crystal & space group & system & theory & remark & result \\
\hline
Al$_{7}$Ba$_{2}$Ge & P$\bar{4}$m2 & - & r2SCAN+rVV10+SOC & - & density of electronic states g(E) within roughly 0.4 eV on either side of the Fermi level 0.259 states/eV per atom \\
GaAl3As4 & Cm & neutral As vacancy (site 3 of 8), 32-atom cell, from the pure elements & DFT-HSE06 & doubtful: it includes the strain energy of another functional's geometry & E$_{f}$ 4.26 eV \\